Computed values

[HSE] HfZr2MoN4 (Pmm2): computed band gap = 0.00 eV
[GGA-PBEsol] NaLi2F3 (Immm), at 4.5 GPa: volume = 9.0 Å³ per atom
[GGA-PBEsol] AlIn3N2As2 (Pm), -1.5% [100] uniaxial strain: longest distance from Al to its first shell of neighbours = 2.021 Å, mean transverse strain = 0.519 %
[GGA-PBEsol] Sr2HfZrO6 (P4/mmm): formation energy = -3.36 eV per atom
[WC] ZrO2 (P4_2/nmc) (remark: doubtful: it includes the strain energy of another functional's geometry): energy relative to the fluorite structure = -20.96 meV/atom
[GGA-PBEsol] CuAuRe2O8 (I-4): computed smallest direct gap = 0.656 eV
[GGA-PBE] IrCo3GeSi3 (Pm): density of states within about 0.2 eV of the Fermi level = 0.432 states/eV per atom, spin polarisation near the Fermi level = -22.54 %, largest spin moment on one atom = 0.324 μB
[GGA-PBE] Ta3Mn2FeC (Fd-3m): formation energy = -0.34 eV per atom
[rev-vdW-DF2] ordered Sn2.5Ge0.5C2 (R3m), ε_biax = -0.75% in the (0001) plane: strain normal to the (0001) plane = 0.782 %
[GGA-PBEsol] CdAg (Pm-3m): elastic constant C44 = 57.97 GPa, Poisson's ratio (Hill average) = 0.399
[GGA-PBEsol] BaMn2As2 (I4/mmm) (remark: not the ground state): density = 6.782 g/cm³, mean distance to the nearest neighbour = 2.562 Å, lattice constant a = 3.833 Å, lattice constant c = 13.24 Å, mean distance from the As site to its 4 nearest neighbours = 2.374 Å
[GGA-PBE] K2NaScF6 (P4/mmm), +0.8% biaxial strain in the (110) plane (remark: doubtful): electron effective mass = 4.61 electron masses